First-principles data

At the transition-state theory on CCSD(T)//PBE0-D3(BJ) level, the gas-phase reaction SiH3(OH) → SiH2 + H2O (remark: not checked against measurements) shows a log10 of the high-pressure rate constant in s⁻¹ (200 °C) of -23.7, a log10 of the high-pressure rate constant in s⁻¹ (300 °C) of -17.2 and a log10 of the high-pressure rate constant in s⁻¹ (400 °C) of -12.6. At the r2SCAN+rVV10 level, Pt_5 cluster on bare TaN(100) with a distorted cubic structure of the substrate (lowest-energy geometry found, no chemical reaction with the support) (remark: this method missed its lab check; the program warned about an electronic state; the slab's magnetism may be an artefact; a soft, vacancy-free slab, unlike the real crystal) shows a binding energy per atom against isolated adatoms (positive if bound) of 0.69 eV. According to ωB97M-V//r2SCAN+rVV10, the reaction N-H* + SiMe(NMe2)3 → N-SiMe(NMe2)2* + HNMe2 (first ligand exchange) on (0001) surface of β-Si3N4 covered by 6.0 NH2 and 6.0 NH per nm² (lateral cell area of 1.50 nm²) (remark: r2SCAN+rVV10 missed its lab check on barriers) has an activation barrier (from the adsorbed state) of 2.06 eV, a transition-state energy (relative to the separated reactants) of 1.36 eV, a reverse barrier (from the adsorbed products) of 2.17 eV and an overall barrier (largest rise from any state to a later one, desorption included) of 2.06 eV. According to ωB97M-V//ωB97X-D3(BJ), electron attachment to an isolated Si(CF3)Cl molecule with dissociation into neutral SiCl and the CF3⁻ anion (remark: not checked against measurements) has a thermochemical threshold energy at 0 K of 1.21 eV. According to transition-state theory on r2SCAN+rVV10, the etch step (*Si)2(*SiH)SiH + HF(g) + H2O(g) → (*Si)2(*SiH)SiF + H2(g) + H2O(g) (HF replacing H, with H2O as the proton's relay) on Si(100)-(2×1), with one H on each dimer atom (1.18 nm² cell) (remark: this method missed its lab check on barriers) has a log10 of the rate constant of crossing the barrier in s⁻¹ (from the adsorbed state, 25 °C) of -5.1, a log10 of the rate constant of crossing the barrier in s⁻¹ (from the adsorbed state, 250 °C) of 2.1 and a log10 of the rate constant of crossing the barrier in s⁻¹ (from the adsorbed state, 600 °C) of 5.9. According to harmonic transition-state theory on r2SCAN+rVV10//rev-vdW-DF2, SiCl4* dissociation to SiCl3* + Cl* at the (111) surface of iridium (remark: the same calculation in rev-vdW-DF2 missed its lab check on barriers; the saddle is mainly another motion than the bond's breaking) has a log10 of the forward rate constant in s⁻¹ (200 °C) of 6.8, a log10 of the forward rate constant in s⁻¹ (300 °C) of 7.7, a log10 of the forward rate constant in s⁻¹ (400 °C) of 8.4, a log10 of the backward rate constant in s⁻¹ (300 °C, per site at unit coverages) of -7.4 and a log10 of the reaction probability per collision from the gas (300 °C) of -2.6. According to LAK on r2SCAN geometries, a Zn atom (bonded to 4 O; to 5 O without the defect; 2.17 Å from the defect) at an O vacancy (charge +2; the missing O was bonded to 2 Ga and 1 Zn; nearest metals Ga at 1.9 Å, Ga at 2.0 Å, Zn at 2.2 Å, Zn at 3.1 Å and Ga at 3.2 Å) in a-GaZnO (Ga:Zn = 1:1) (remark: such values missed their lab check; a learned potential made the glass) has a quadrupole coupling C_Q of ⁶⁷Zn of 24.8 MHz. According to transition-state theory on r2SCAN+rVV10, FC6H4NH2 adsorbed on amorphous SiO2 with 4.1 OH per nm² (1.45 nm² cell) (remark: not checked against measurements; one patch of a glass that a learned potential made; the slab has a lower form) has a Arrhenius activation energy of molecular desorption (250 °C) of 1.05 eV, a log10 of the prefactor of molecular desorption in s⁻¹ (250 °C) of 18.4, a log10 of the rate constant of molecular desorption in s⁻¹ (150 °C) of 5.8, a log10 of the rate constant of molecular desorption in s⁻¹ (250 °C) of 8.2, a log10 of the rate constant of molecular desorption in s⁻¹ (350 °C) of 9.8 and a log10 of the rate constant of molecular desorption in s⁻¹ (450 °C) of 11.0. According to rev-vdW-DF2, Al(CH3)ClI adsorbate on Al3Ti(110), Al-terminated (remark: this method missed its lab check on binding energies; some starts fell apart, so it may be short-lived) has a harmonic free energy of adsorption at 10 Pa (200 °C) of -0.54 eV, a harmonic free energy of adsorption at 10 Pa (300 °C) of -0.27 eV and a harmonic free energy of adsorption at 10 Pa (400 °C) of 0.00 eV. According to optB88-vdW//rev-vdW-DF2, the reaction Al(N(CH3)2)2Cl* → Al(N(CH3)2)2* + Cl* on Al/Rh-terminated RhAl(110) (remark: the same calculation in rev-vdW-DF2 missed its lab check) has an activation barrier from the adsorbed reactant of 0.61 eV and an energy of the transition state relative to the gas-phase reactant of -2.29 eV. At the r2SCAN+rVV10 on rev-vdW-DF2 geometries level, an ordered monolayer of C6H6O (R-OH → RO* + H*, R = phenyl, H* on a surface anion) on clean (111) facet of Cu2O (areal density 4.84 nm⁻², 3-molecule supercell) (remark: not checked against measurements; a non-stoichiometric surface may be more stable; not every molecule is bonded to the surface; protons moved, so the layer isn't quite the equation's product; includes a rearrangement of the surface) shows a reaction energy per molecule (from the uncoated surface and the gas, negative if favourable) of -1.35 eV. According to optB88-vdW//rev-vdW-DF2, SiF3N(CH3)2 on the Si-terminated C49-TiSi2(021) surface (a < c < b) (remark: the same calculation in rev-vdW-DF2 missed its lab check) has an adsorption energy (negative if bound) of -0.63 eV and a formation energy (against CH4(g), NH3(g), SiH4(g), HF(g) and H2(g)) of -3.41 eV. At the transition-state theory on HSE06-D3(BJ)//r2SCAN+rVV10 with a CCSD(T) cluster correction level, the reaction H* + H* → H2(g) (recombinative desorption) at the two atoms of one dimer (Si-H and Si-H) on H-terminated Si(001)-(2×1) with one subsurface C atom directly below the reaction site (lateral cell area of 2.36 nm²) (remark: r2SCAN+rVV10 missed its lab check on barriers) shows a log10 of the rate constant of crossing the barrier in s⁻¹ (400 °C) of -7.5, a log10 of the rate constant of crossing the barrier in s⁻¹ (600 °C) of -2.7, a log10 of the rate constant of crossing the barrier in s⁻¹ (800 °C) of 0.3 and a log10 of the rate constant of crossing the barrier in s⁻¹ (1000 °C) of 2.4. According to HSE06 ΔSCF on r2SCAN+rVV10 geometries, a surface Hf atom (bonded to 7 O, and to F of the adsorbate; 3.7 Å below the adsorbate-free surface's top heavy atom) beside intact adsorbed ClF3 on amorphous HfO2 with 6.7 OH groups/nm² (coverage = 0.84/nm2) (remark: its lab check passed, but had no case like this; one small patch, and a learned potential made the glass; its calibration, in a metal, may not carry over; at best metastable, as a reacted form is lower; less sure for a transition metal in a compound) has a core-level Hf 4f7/2 binding energy (from the vacuum level of the adsorbate-free surface, calibrated to one measured line) of 21.10 eV. According to TASK on r2SCAN geometries, InAs (F-43m) with Zn on 3.12% of the In sites (5.6×10²⁰ cm⁻³) (periodic array of neutral dopants, at the undoped r2SCAN+rVV10 lattice, no spin-orbit coupling) (remark: not checked against measurements) has a Fermi level below the valence band edge (undoped host with as many holes in jellium) of 0.187 eV. At the PBEsol ΔSCF on r2SCAN+rVV10 geometries level, a C atom (bonded to 3 H and N; one of 2 alike) of intact adsorbed HNMe2 on bare (110) face of RuAl (coverage = 1.00/nm2) (remark: its lab check passed, but had no case like this) shows a core-level C 1s binding energy (from the Fermi level, calibrated to one measured line) of 285.74 eV. According to HSE06 on r2SCAN+rVV10 geometries, polar orthorhombic (Pca21) ZrO2 with C on 3.12% of the cation sites (stress-free, one quasi-random Zr31CO64 cell, uniform polarization reversal with the polar and spacer layers swapping roles) (remark: not checked against measurements) has a switching barrier of 65.0 meV per formula unit. According to r2SCAN+rVV10, the reaction P-O + H2O → P-OH + H-O of one molecule with one P-O bond in Si28B6P4O75 glass (a borophosphosilicate with Si, B and P in the atomic proportions 14:3:2) (at the top of the reaction barrier for one typical bond of 1.56 Å, first shell of 4 O around the attacked P and 1 P + 1 Si around the departing O, whose bond angle is 147°) (remark: the glass is a bond-switching model; other bonds change too; the highest of 2 saddles; the H passes by way of another atom; a higher saddle may lie on the way) has an imaginary wavenumber with the rest of the glass held still of 635 cm-1, a distance from the attacked P to the leaving O of 1.55 Å, a distance from the attacked P to the molecule's O of 2.13 Å, a distance from the molecule's O to the transferred H of 1.39 Å and a distance from the leaving O to the transferred H of 2.70 Å. At the DFT-PBEsol level, wurtzite GaN with Y on 16.7% of the cation sites ((0001) film at +2% biaxial strain, one quasi-random Ga40Y8N48 cell, single domain) (remark: not checked against measurements) shows an elastic constant C11 of 253 GPa, an elastic constant C12 of 107 GPa, an elastic constant C13 of 100 GPa, an elastic constant C33 of 240 GPa and an elastic constant C44 of 79 GPa. According to r2SCAN+rVV10, the reaction Si-C + NH3 → Si-NH2 + H-C of one molecule with one Si-C bond in hydrogenated amorphous silicon carbonitride (a-SiCN:H, 39 at.% H, Si36N22C28H54 cell) (attack at Si bearing 1 H, 1 N and 2 C, on one 1.89 Å bond picked for its low-lying product, the leaving C linked to 1 H and 3 Si at 90°, 110° and 146° to the bond) (remark: not checked against measurements; the glass is a bond-switching model) has an energy of the molecule beside the bond before it reacts (relative to the free gas and the empty glass) of -0.45 eV. At the DD-RSH-CAM level, carbon replacing tantalum in ferroelectric LiTaO3 (remark: this method missed its lab check) shows a transition level above valence band (+3/-1) of 2.61 eV and a transition level below conduction band (+3/-1) of 4.01 eV. According to transition-state theory on r2SCAN+rVV10, the reaction Mo(CO)6 → Mo(CO)5* + CO* at a full inhibitor layer of pyridine (bound by pyridine → C5H4N* + ½ H2; 4.6 per nm²), less one molecule per cell, on bare Mo(110) (1.54 nm² cell, gas at 10 Pa) (remark: not checked against measurements; from a constrained structure, not a true saddle; the rate leaves out the wait in a deeper state, so may be far too fast; the top may be a constrained point on the way into the layer; with estimated vibrations) has a log10 of the net rate per site in s⁻¹, ignoring competing reactions (150 °C) of 4.1, a log10 of the net rate per site in s⁻¹, ignoring competing reactions (250 °C) of 3.5 and a log10 of the net rate per site in s⁻¹, ignoring competing reactions (350 °C) of 2.8. According to transition-state theory on rev-vdW-DF2//r2SCAN+rVV10, the reaction Mo(cht)(CO)2* + H2 → Mo(cht)(CO)(H2)* + CO on amorphous Al2O3 with 7.2 OH per nm², carrying the product of Mo(cht)(CO)3 → Mo(cht)(CO)2* + CO (10 Pa gas pressure, 1.11 nm² cell) (remark: not checked against measurements; one patch of a glass that a learned potential made; the ligand could probably leave far faster unaided; the slab has a lower form) has a log10 of the rate constant of the reaction from the adsorbed state in s⁻¹ (250 °C) of -4.5. According to DFT-r2SCAN, magnesium replacing zinc paired with antisite zinc on the gallium sublattice in monoclinic InGaZnO4 (P2/m) (Ga and Zn ordered in rows, charge -1, atom: O with 1 Ga at 1.85 Å, 1 Mg at 1.94 Å and 2 Zn at 1.95 to 2.34 Å, 1.9 Å from the defect) has a Bader charge of O (ground state) of -1.38 e and a change in the Bader charge of O (from the perfect crystal) of -0.08 e. According to RPBE + transition-state theory with r2SCAN vibrations, the silicon self-interstitial in tetragonal Mo5Si3 (I4/mcm) (remark: the same calculation in r2SCAN missed its lab check on diffusion in compounds) has a log10 of the defect's own diffusion coefficient in cm²/s at 300 °C (along c) of -4.8. According to r2SCAN+rVV10, a freestanding Hf0.5Zr0.5O2 membrane with (011) faces and 8 cation layers, derived from the polar oIII polymorph (Pca2_1) (polar axis c, Hf and Zr in alternate planes, with 1 × (O replaced by N on the positive face and H⁺ added on the negative face) per 37 Å² cell) (remark: not checked against measurements; sensitive to the arrangement of H; the k-mesh can miss a band edge) has an electron affinity (from the bulk band edge, polarization's positive face) of 1.81 eV and an electron affinity (from the bulk band edge, polarization's negative face) of 1.54 eV. According to binary-encounter-Bethe (BEB) theory on Hartree-Fock orbitals with an ωB97M-V threshold, gaseous ZnCl(OPh) (name: chloro(phenoxo)zinc) (remark: not checked against measurements) has a total electron-impact ionization cross section at 10 eV of 0.459 Å², a total electron-impact ionization cross section at 12 eV of 1.19 Å², a total electron-impact ionization cross section at 15 eV of 2.93 Å², a total electron-impact ionization cross section at 20 eV of 6.69 Å², a total electron-impact ionization cross section at 30 eV of 12.3 Å² and a total electron-impact ionization cross section at 50 eV of 17.4 Å². At the ωB97X-D3(BJ) level, gaseous PtF3 (name: platinum trifluoride) shows a zero-point energy of 0.159 eV. At the optB86b-vdW level, an antiparallel bilayer of HfS2 on H-MoTe2 sliding from AbA BaC to AbA CbA stacking (stacking notation starts at the bottom, capitals mark anions, common in-plane lattice imposed on the layers) (remark: not checked against measurements; rough, as the gap is nearly or fully closed; sensitive to the choice of valence shells) shows an interlayer binding energy (in AbA CbA stacking) of 23.98 meV/Å², a sliding barrier (out of AbA CbA stacking) of 22.72 meV per unit cell, a sliding barrier per area (out of AbA CbA stacking) of 2.067 meV/Å², a sliding barrier (out of AbA BaC stacking) of 8.95 meV per unit cell and a peak interlayer shear stress (out of AbA CbA stacking) of 456 MPa. According to r2SCAN ΔSCF on r2SCAN+rVV10 geometries, a Si atom (bonded to 4 I) of intact adsorbed SiI4 on bare (110) face of NiAl (coverage = 1.08/nm2) (remark: its lab check passed, but had no case like this; at best metastable, as a reacted form is lower; a charge-transfer final state, so the main line may lie higher) has a core-level Si 2p3/2 binding energy (from the Fermi level, calibrated to one measured line) of 101.28 eV. At the PBE0-D3(BJ) level, the gas-phase reaction Al(tBu)3 + HF → Al(tBu)2F + isobutane (remark: not checked against measurements; the reactants first form a complex; the barrier from the reactants' complex may be much higher) shows an activation enthalpy at 298 K (one step, from separated reactants) of -31.1 kJ/mol and an activation entropy at 298 K and 1 bar (one step, from separated reactants) of -145 J/(mol K). At the DFT-r2SCAN level, migration of the titanium interstitial in hexagonal TaSi2 (P6222) shows a Bader charge of Ti (in the lowest state) of 0.91 e, a magnetic moment of Ti (in the lowest state) of 0.0 μB, a relaxation volume (in the lowest state) of 20.8 Å³, a shortest Ti-Si distance (in the lowest state) of 2.29 Å and a shortest Ti-Ta distance (in the lowest state) of 2.55 Å.